First-principles data

We ran GGA-PBEsol on Na3F2Cl (space group Immm, no. 71) (ordered Imm2 structure) and found that its energy difference ΔE with respect to the Immm ordered configuration is 0.001 meV/atom.
We ran GGA-PBEsol on Ta2NbC3 (space group C2/m, no. 12) (ordered C2/m structure) (remark: doubtful: it includes the strain energy of another functional's geometry) and found that its energy difference ΔE with respect to the Immm ordered configuration is -0.073 meV/atom.
When Co2NiSi6 (space group C2/m, no. 12) (ordered C2/m structure) is calculated with MACE-MPA-0 (machine-learned potential), the energy difference ΔE with respect to the Immm ordered configuration is 3.476 meV/atom.
We ran SevenNet-0 (machine-learned potential) on TiV3O8 (space group Pmmm, no. 47) and found that its energy difference ΔE with respect to the Immm ordered configuration is -3.311 meV/atom.
We ran PET-OMat-S (machine-learned potential) on Y2InN3 (space group C2/c, no. 15) and found that its energy difference ΔE with respect to the Immm ordered configuration is 2.043 meV/atom.
When Sn3GeO8 (space group Cmmm) is calculated with rigid-ion Morse (force field), the energy difference ΔE with respect to the Immm ordered configuration is -8.211 meV/atom.
We ran GFN1-xTB (tight binding) on Ti2VCN2 (space group C2, no. 5) (ordered Imm2 structure) and found that its energy difference ΔE with respect to the Immm ordered configuration is 36.26 meV/atom.
When HfZr2N3 (space group C2/m, no. 12) (ordered C2/m structure) is calculated with GGA-PBE (remark: doubtful: it includes the strain energy of another functional's geometry), the energy difference ΔE with respect to the Immm ordered configuration is -1.001 meV/atom.
We ran r²SCAN on Sn3S2Se (space group C2/m, no. 12) (ordered C2/m structure) (remark: doubtful: it includes the strain energy of another functional's geometry) and found that its energy difference ΔE with respect to the Immm ordered configuration is -2.047 meV/atom.
When Li2PdO2 (space group C2/c) is calculated with MACE-MPA-0 (machine-learned potential), the energy difference ΔE with respect to the Immm ordered configuration is 265.5 meV/atom.
We ran LDA+U on TiSnSi2O8 (space group Pmmn) (remark: doubtful: it includes the strain energy of another functional's geometry) and found that its energy difference ΔE with respect to the Immm ordered configuration is -10.93 meV/atom.
When Sc2GaN3 (space group C2/m) is calculated with DFT-LDA (remark: doubtful: it includes the strain energy of another functional's geometry), the energy difference ΔE with respect to the Immm ordered configuration is -0.631 meV/atom.
When TaNb2C3 (space group C2/m, no. 12) (ordered C2/m structure) is calculated with r²SCAN (remark: doubtful: it includes the strain energy of another functional's geometry), the energy difference ΔE with respect to the Immm ordered configuration is -0.217 meV/atom.
We ran revPBE on GeSi3O8 (space group Pmm2, no. 25) (remark: doubtful: it includes the strain energy of another functional's geometry) and found that its energy difference ΔE with respect to the Immm ordered configuration is 4.220 meV/atom.
When HfSnSi2O8 (space group Pmmm, no. 47) is calculated with r²SCAN (remark: doubtful: it includes the strain energy of another functional's geometry), the energy difference ΔE with respect to the Immm ordered configuration is -7.174 meV/atom.
When ZrTi2N3 (space group C2/c, no. 15) is calculated with LAK (remark: doubtful: it includes the strain energy of another functional's geometry), the energy difference ΔE with respect to the Immm ordered configuration is 0.563 meV/atom.
We ran SevenNet-l3i5 (machine-learned potential) on SnHf2SiO8 (space group Imm2) and found that its energy difference ΔE with respect to the Immm ordered configuration is 26.61 meV/atom.
When Hf2TiN3 (space group C2/m) (C2/m order) is calculated with r²SCAN (remark: doubtful: it includes the strain energy of another functional's geometry), the energy difference ΔE with respect to the Immm ordered configuration is 3.091 meV/atom.
We ran GGA-PBE on HfNb2CN2 (space group C2/m, no. 12) (remark: doubtful: it includes the strain energy of another functional's geometry) and found that its energy difference ΔE with respect to the Immm ordered configuration is -24.91 meV/atom.